GaSeBr [P2$_{1}$/m, No. 11] by r2SCAN+D3(BJ) → E$_{f}$ -0.90 eV/atom